First-principles data

According to r2SCAN on r2SCAN+rVV10 geometries, a Cl atom (bonded to 3 Mo of the surface) of the adsorbed product of the step SiCl4 → SiCl3* + Cl* on bare Mo(110) slab (coverage 0.89 per nm²) (remark: the product may have lower forms) has a ground-state QTAIM charge of Cl of -0.64 e, a q_Bader(Cl) with the core hole (hole charge included) of -0.11 e and a Bader electron gain ΔN of the adsorbate in response to core ionization (overestimates the transferred charge) of 0.53.